Calculated properties

[dielectric-dependent PBE0] amorphous Zn0.9Al0.1O1.05 on GaN (remark: a learned potential made the glass): theoretical band gap of the dielectric = 3.342 eV
[dielectric-dependent PBE0] a-BGaO3 on monolayer MoS2 (remark: a learned potential made the glass; this method failed its lab check): theoretical band gap of the dielectric = 6.941 eV
[dielectric-dependent PBE0] a-Ba0.5Zn0.5O0.73N0.18 on GaN (remark: a learned potential made the glass): theoretical band gap of the dielectric = 3.151 eV
[dielectric-dependent PBE0] amorphous P0.9Y0.1O2.4 on GaN (remark: a learned potential made the glass): theoretical band gap of the dielectric = 9.040 eV
[dielectric-dependent PBE0] a-B0.6Ti0.4O1.7 on GaAs (remark: a learned potential made the glass; this method failed its lab check): theoretical band gap of the dielectric = 6.527 eV
[dielectric-dependent PBE0] a-Ti0.8Zr0.2O2 on Si3Ge (remark: a learned potential made the glass; this method failed its lab check): theoretical band gap of the dielectric = 4.780 eV
[dielectric-dependent PBE0] a-Si0.9Be0.1O1.9 on 4H-SiC (remark: a learned potential made the glass): theoretical band gap of the dielectric = 9.512 eV
[dielectric-dependent PBE0] amorphous Ca0.8Si0.2O1.2 on monolayer WSe2 (remark: a learned potential made the glass; this method failed its lab check): theoretical band gap of the dielectric = 5.917 eV
[dielectric-dependent PBE0] a-HfO1.71N0.19 on monolayer MoSe2 (remark: a learned potential made the glass; this method failed its lab check): theoretical band gap of the dielectric = 5.295 eV
[dielectric-dependent PBE0] a-Hf2Ta2O9 on Si (remark: a learned potential made the glass; this method failed its lab check): theoretical band gap of the dielectric = 5.878 eV
[dielectric-dependent PBE0] a-Ti0.7La0.3O1.59N0.18 on Si (remark: a learned potential made the glass; this method failed its lab check): theoretical band gap of the dielectric = 4.238 eV
[dielectric-dependent PBE0] a-Nb0.6Ta0.4O1.82N0.45 on InAs (remark: a learned potential made the glass; this method failed its lab check): theoretical band gap of the dielectric = 4.069 eV